At the PET-OMat-S (machine-learned potential) level, trigonal ZrTi2Pt3Si3 in P3m1 (remark: without LO-TO splitting) shows a highest Γ-point phonon frequency of 333 cm^-1.

At the PET-MAD-S 1.6 (machine-learned potential) level, Sn2SSe in I41/amd (remark: without LO-TO splitting) shows a highest Γ-point phonon frequency of 164 cm^-1.

At the MACE-MPA-0+D3(BJ) (machine-learned potential) level, monoclinic K2TlInO4 in P2/m (remark: without LO-TO splitting) shows a highest Γ-point phonon frequency of 449 cm^-1.

At the r²SCAN level, hexagonal Ni3In2Ge in P6/mmm (remark: without LO-TO splitting) shows a highest Γ-point phonon frequency of 303 cm^-1.

At the GGA-PBEsol level, orthorhombic Sr3PbO4 in Amm2 (remark: without LO-TO splitting) shows a highest Γ-point phonon frequency of 277 cm^-1.

At the r²SCAN level, Ga2Al3P3As2 in R3m (+1% biaxial strain in the (0001) plane) (remark: without LO-TO splitting) shows a highest Γ-point phonon frequency of 451 cm^-1.

According to GGA-PBEsol, tetragonal Cs2BaCl2Br2 in I4/mmm (cell parameters taken from Cs2PbCl2Br2) (remark: without LO-TO splitting) has a highest Γ-point phonon frequency of 303 cm^-1.

At the r²SCAN level, monoclinic Ti2Cu in P21/m (remark: without LO-TO splitting) shows a highest Γ-point phonon frequency of 277 cm^-1.

According to PET-MAD-S 1.6 (machine-learned potential), monoclinic Sc4AsSbBi2 in P2/m (remark: without LO-TO splitting) has a highest Γ-point phonon frequency of 235 cm^-1.

According to PET-MAD-S 1.6 (machine-learned potential), rhombohedral Cd5S3Se2 in R-3m (remark: without LO-TO splitting) has a highest Γ-point phonon frequency of 272 cm^-1.

According to HSE, tetragonal CaMg2Pt2 in I4/mmm (remark: without LO-TO splitting) has a highest Γ-point phonon frequency of 320 cm^-1.

According to GGA-PBEsol, cubic RhZnCu4 in F-43m (remark: without LO-TO splitting) has a highest Γ-point phonon frequency of 404 cm^-1.

At the r²SCAN level, hexagonal Pd2Ge in P-62m (remark: without LO-TO splitting) shows a highest Γ-point phonon frequency of 237 cm^-1.

According to GGA-PBEsol, LaHf2CoIr in Cmcm (remark: without LO-TO splitting) has a highest Γ-point phonon frequency of 220 cm^-1.

At the GGA-PBEsol level, orthorhombic SrMgZnAl2 in Imm2 (remark: without LO-TO splitting) shows a highest Γ-point phonon frequency of 296 cm^-1.

According to GGA-PBEsol, PdCuIn2 in Fm-3m (remark: without LO-TO splitting) has a highest Γ-point phonon frequency of 143 cm^-1.